Computed values

With HISS + one-dimensional multiphonon theory with HSE06 coupling, we obtain for interstitial H in theta-Al2O3 (C2/m) (net spin 1 μB at charge 0 and 0 μB at charge -1) (remark: one charge is never the lowest (negative U); such values missed their lab check badly, and real capture can be far faster) a σn (direct multiphonon, 300 K, q = 0) of 1.1e-14 cm².
Calculations on Hf on Ga's site next to a vacancy of Ga in β-Ga2O3 (C2/m) (on the Ga site with 4 O neighbours at a mean 1.84 Å and the Ga site with 4 O neighbours at a mean 1.84 Å, net spin 1 μB at charge -1 and 0 μB at charge -2, in a metastable form at charge -2) with r2SCAN + one-dimensional multiphonon theory with HSE06 coupling (remark: it has rearranged away from the named sites; one charge is never the lowest (negative U); the carrier moves to other atoms on the way, and a lower barrier may exist; the host also self-traps holes; other routes probably dominate; such values missed their lab check badly, and real capture can be far faster) yield a direct multiphonon-emission cross section for valence-band hole capture at 300 K, q = -2 of 5.4e-15 cm².
With HSE06 + one-dimensional multiphonon theory, we obtain for a Mn dopant on a Ga site next to interstitial H (Mn_Ga–Hᵢ) in wurtzite GaN (P6₃mc) (M_tot = 4 μ_B at q = +1, M_tot = 5 μ_B at q = 0) (remark: other routes probably dominate; such values missed their lab check badly, and real capture can be far faster) a σn (direct multiphonon, 300 K, q = +1) of 9.6e-20 cm², a σn (direct multiphonon, 150 K, q = +1) of 3.1e-20 cm², a σn (direct multiphonon, 450 K, q = +1) of 4.4e-19 cm², a direct multiphonon rate coefficient for electron capture at T = 300 K into the defect with initial charge q = +1 of 2.5e-12 cm³/s and an Ea of the electron capture cross section around 300 K, defect initially in charge state +1 of 0.08 eV.
With r2SCAN + one-dimensional multiphonon theory with HSE06 coupling, we obtain for a Be dopant on an Al site next to a missing N atom (Be_Al–v_N) in w-AlN (M_tot = 0 μ_B at q = 0, M_tot = 1 μ_B at q = -1) (remark: such values missed their lab check badly, and real capture can be far faster) a σn (direct multiphonon, 300 K, q = 0) of 2.6e-16 cm².